We ran r2SCAN+rVV10 on La3AsTe3 [Pnma] and found that its modulus of rigidity is 25 GPa and its elastic modulus is 64 GPa.

We ran r2SCAN on Tm2Ni3Si5 (thulium nickel silicide) [Ibam] and found that its modulus of rigidity is 81 GPa and its elastic modulus is 206 GPa.

When CsIr2Ge2 (cesium iridium germanide) [I4/mmm] is calculated with r2SCAN, the modulus of rigidity is 26 GPa and the elastic modulus is 66 GPa.

When the V-Mn-Fe compound V5Mn4Fe2 [I4/mmm] is calculated with r2SCAN, the modulus of rigidity is 98 GPa and the elastic modulus is 224 GPa.